Computed values

1. tetragonal GeSi2O6(001) surface (No. 96): r2SCAN (remark: may be polar) surface energy σ 1.74 J/m²
2. trigonal LiGa7N7H(01-11) surface (No. 156): r2SCAN (remark: may be polar) surface energy σ 1.81 J/m²